Calculated properties

Ti2Pt2GeSi (space group R3m); r²SCAN; volume: 17.2 Å^3/atom
Cs2PbSeSO8 (space group #160); G0W0+BSE; E_b (lowest direct exciton): 1.404 eV; lowest optically allowed excitonic transition energy: 5.782 eV; refractive index at 589 nm including excitonic effects: 1.796